Calculated properties

crystal; symmetry; case; theory; remark; top zone-centre optical mode [cm⁻¹]
NiAl5; I4/mcm; -; SevenNet-l3i5 (machine-learned potential); without LO-TO splitting; 411
CaLaPd2As2; P-3m1; -; PET-OMat-S (machine-learned potential); without LO-TO splitting; 209
B2 IrAl; Pm-3m; +2.25% biaxial strain in the (110) plane, other dimensions held; GGA-PBEsol; without LO-TO splitting; 278
In2Al3P4As; R3m; -; r2SCAN meta-GGA; without LO-TO splitting; 445